According to r2SCAN+rVV10, Ta,N-codoped polar orthorhombic ZrO2 (Pca2₁) with Ta on 6.25% of cation sites and N on 3.12% of anion sites (stress-free, single Zr30Ta2O62N2 special quasirandom structure, collective polarization reversal through the nonpolar tetragonal intermediate) (remark: not checked against measurements) has a polarization reversal barrier of 42.9 meV per formula unit, an E_reversed − E_initial (dopants fixed in place) of 1.0 meV per formula unit and a spontaneous polarisation along c, taken as half the switched charge of 53.2 μC/cm2. At the r2SCAN+rVV10 on rev-vdW-DF2 geometries level, an ordered monolayer of the carboxylic acid C11H5F17O2 (R-COOH → RCOO* + ½ H2, R = 1H,1H,2H,2H-perfluorodecyl) on clean Cu(110) single-crystal surface (remark: this kind of calculation missed its lab check) shows a grafting density giving the lowest per-molecule energy (of 2.79, 3.19 and 3.72) of 2.79 molecules/nm². At the rev-vdW-DF2 level, the reaction 134/5 CuAl(s) + [Cu(iPr-amd)]2(g) → 16/5 Cu9Al4(s) + 5/2 Al4C3(s) + 4 AlN(s) + 17/2 CH4(g) (iPr-amd: N,N'-diisopropylacetamidinate) (remark: this method missed its lab check, putting depositions too far uphill) shows an E_elec(products) − E_elec(reactants) of -16.46 eV, a reaction free energy at 200 °C with each gas at 1 bar of -21.68 eV, a reaction free energy at 300 °C with each gas at 1 bar of -22.56 eV and a reaction free energy at 400 °C with each gas at 1 bar of -23.44 eV. At the HSE06 level, F on O's site next to O on N's site in Si2N2O (space group Cmc21) (charge +1, spin 1/2, about C1 symmetry, nucleus: N with 3 Si at 1.71 to 1.75 Å, 1.71 Å from the atom with the most spin) (remark: this charge is never the stable one) shows a principal component of A(¹⁴N) with the smallest absolute value of 18.0 MHz, a ¹⁴N principal hyperfine coupling constant (middle by magnitude) of 18.2 MHz, an A(¹⁴N) principal value (largest in magnitude) of 26.5 MHz and a core-polarization contribution to the ¹⁴N isotropic hyperfine coupling constant of -2.26 MHz.